Q: What does B3LYP-D4/C-PCM give for the third stable intermediate on the aqueous HF pathway for Zr-O bond breaking in Zr(OH)3-OZr(OH)3 as a cluster model of ZrO2 (6 further explicit waters, etchant at 1 mol/L, a path on which the metal first binds the new group; at this point: with the bond whole and a new group other than water on the metal)?
A: The Zr-O distance (bond to the leaving group) is 2.452 Å, the Zr-F distance (new bond) is 2.053 Å and the angle between the new bond and the bond to the leaving group is 81 degrees.

Q: What does B3LYP-D4/C-PCM give for the fourth intermediate in the aqueous cleavage of the Zr-O bond of Zr(OH)2F-OZr(OH)3 (a cluster model of ZrO2) by H2O2 (keeping its O-O bond) (3 further explicit waters, etchant at 1 mol/L, a path on which the metal first binds the new group; at this point: with the bond whole and a new group other than water on the metal)?
A: The Zr-O distance (bond to the leaving group) is 2.157 Å.